Calculated properties

Hf₅CON₃ [R3m], without spin polarization | r2SCAN | formation energy from the elements: -1.82 eV/atom
intermetallic Nb₃Tc₂ [I4/mmm] | r2SCAN | volume: 16.4 Å³/atom
thorium cobalt silicide Th₃CoSi₂ [Pnma] | r2SCAN | lowest antisite pair formation energy: 1.28 eV
intermetallic Sr₂Mg₁₃Zn₄ [C2/m] | r2SCAN+rVV10 | formation energy from the elements: -0.09 eV/atom
NiRuGa2 [P4/mmm] | derived from r2SCAN, and from the RPA on the lowest face (on RPBE's orbitals, with r2SCAN's relaxation) | Rice–Thomson ratio μb/γ (b = atomic spacing, γ = RPA surface energy): 12.3
L21 AlNbRu₂, (110) surface | r2SCAN | r²SCAN adsorption energy of F: -1.614 eV
HgPbAg₂TeSe₃ [Cm] | r2SCAN+rVV10 | volume: 29.6 Å³/atom
tetragonal LaOCl | HSE06 | calculated E_gap: 5.76 eV
aragonite (CaCO₃) | an estimate of Ce³⁺'s light (r2SCAN+U ΔSCF and a learned potential's force constants, scaled to measurement) | estimated Ce³⁺ 5d→4f emission energy: 3.36 eV
zinc ruthenium oxide Zn₃Ru₄O₁₂ [Im3̄] | r2SCAN | shear elastic modulus: 93 GPa | elastic modulus (E): 246 GPa
yttrium selenide Y₂Se₃ [Fddd], (102) surface | r2SCAN | surface energy per unit area: 0.60 J/m²
intermetallic Hf₄CdIn₁₀Al [P4mm] | r2SCAN+rVV10 | net magnetization: 0.00 Bohr magnetons per atom
CsAgCO3 [Ibca], (010) surface | r2SCAN | surface energy per unit area: 0.16 J/m²
CsLi₇P₄O₁₄ [P1̄] | r2SCAN | net magnetization: 0.00 Bohr magnetons per atom
palladium bismuth telluride Pd₂BiTe [P6̄m2], (101̄0) surface, slab: large | r2SCAN | r²SCAN adsorption energy of H: -0.34 eV
intermetallic PdBi [P6₃/mmc] | r2SCAN+rVV10 | net magnetization: 0.00 Bohr magnetons per atom
tin telluride Sn₅Te₆ [R3̄m], (0001) surface | the study of adsorption in HSE06 (starting from r2SCAN's structures) | HSE06 adsorption energy of H: 0.57 eV
intermetallic LiNiCu₂ [Cmmm], (021) surface | RPBE (remark: on (021), O next to Li, H to Cu and Ni) | DFT-RPBE H₂O dissociation barrier starting from the gas-phase molecule: 0.37 eV | RPBE energy barrier for H₂O dissociation from the molecularly adsorbed state: 0.82 eV | RPBE transition-state energy for H₂O dissociation: 0.37 eV
β-Nb2C [P-31m], dilute Pb solute | r2SCAN | Pb solution energy E_sol: 4.34 eV | dissolution energy of lead at saturation: 4.34 eV | relaxation volume of the Pb solute: 5.7 Å3
LuSeO₃F [P2₁/c] | HSE06 | formation energy from the elements: -2.41 eV/atom
Ba5Au2O8 [I4/mmm] | HSE06 | volume: 17.4 Å³/atom
intermetallic GdPdZn [P6̄2m], (112̄0) surface | r2SCAN | surface energy per unit area: 1.21 J/m²
intermetallic NbW₃ [Fm3̄m] | r2SCAN | volume: 16.3 Å³/atom
magnesium scandium nitride MgSc₅N₆ [C2/m] | r2SCAN | calculated E_gap: 0.00 eV
intermetallic CaAl₄ [I4/mmm] | r2SCAN+rVV10 | bulk modulus B0: 61 GPa
indium sulfide In₂S₃ [I4₁/amd], substitutional strontium impurity at the indium site | r2SCAN, against HSE06's band edges | defect donor level below the conduction band edge: 1.21 eV | defect acceptor level above the valence band edge: 0.67 eV | energy separation between the deepest defect level and the nearest band edge: 0.67 eV
ytterbium silicide Yb₅Si₃ [P6₃/mcm] | r2SCAN (remark: the magnetic order is undecided) | net magnetization: 0.17 Bohr magnetons per atom
Cu₂K₂GeSe₄ [Ibam], (110) surface | r2SCAN+rVV10 (remark: about 0.5 eV more on a face of like energy) | ionization potential (semilocal DFT): 3.95 eV | semilocal electron affinity χ = E_vac − EC: 3.00 eV
scandium hafnium nitride Sc₂Hf₃N₄ [C2/m], neutral vacancy on the nitrogen sublattice | r2SCAN | ΔM_tot per vacancy: 0.00 Bohr magnetons
manganese arsenide Mn₅As₄ [Cmc2₁] | r2SCAN | net magnetization: 0.41 Bohr magnetons per atom
intermetallic Sr₂Rh₂Cu [Immm], (001) surface | r2SCAN | surface energy per unit area: 0.66 J/m²
CsK(ClO4)2 [P21/m], (001) surface | r2SCAN | VBM depth below vacuum: 7.74 eV